First-principles data

When an ordered Mg0.5Zn0.5S(010) slab [Pnma, No. 62] (5.5 Å film) is calculated with HISS, the IP is 6.62 eV.
We ran WC on an In2PBi(110) slab [I-42d, No. 122] (8.9 Å film) and found that its IP is 4.64 eV.
We ran DFT-HSE06 on a freestanding sheet of TaOI2 and found that its IP is 5.64 eV.
When an AlTaN2(11-20) slab [P3m1, No. 156] (4.7 Å film) is calculated with DFT-HSE06, the IP is 3.41 eV.
We ran DFT-r2SCAN on a TaYO4(100) slab [Pmn21, No. 31] (5.3 Å film) and found that its IP is 6.30 eV.
In the lab, ZnTe (phase not stated) shows an ionisation energy of 5.76 eV (photothreshold). We ran BEEF-vdW on a ZnTe(100) slab [Pmmn, No. 59] (8.6 Å film) and found that its IP is 5.63 eV.
When a CrNaSe2(11-20) slab [R3m, No. 160] (9.3 Å film) is calculated with DFT-HSE06, the IP is 4.88 eV.
We ran r²SCAN+D3(BJ) on a freestanding sheet of TaNaBr6 [C2/m, No. 12] (2 layers) and found that its IP is 7.25 eV.
We ran DFT-HSE06 on a CdPb4S3Se2(11-20) slab [R3m, No. 160] (4.2 Å film) and found that its IP is 5.37 eV.
We ran r²SCAN+rVV10 on a freestanding sheet of ordered InTe0.5Se0.5 [P-3m1, No. 164] (1 layer) (remark: doubtful) and found that its IP is 5.67 eV.
We ran DFT-HSE06 on an ordered InP0.8Sb0.2(010) slab [Cm, No. 8] (8.5 Å film) and found that its IP is 5.46 eV.
We ran HISS on a scheelite-type MoBaO4(001) slab (9.5 Å film) and found that its IP is 8.71 eV.
When a freestanding sheet of PbI2 [P3m1, No. 156] (4 layers) is calculated with r²SCAN+rVV10, the IP is 6.42 eV.
We ran DFT-PBEsol on an ordered AlP0.8Sb0.2(100) slab [I-4, No. 82] (4.4 Å film) and found that its IP is 5.08 eV.
When an InCuSrS3(010) slab [P21/m, No. 11] (7.8 Å film) is calculated with HISS, the IP is 5.97 eV.
We ran HSEsol on a SnGe2Se2Te(110) slab [Cmc21, No. 36] (11.4 Å film) and found that its IP is 4.76 eV.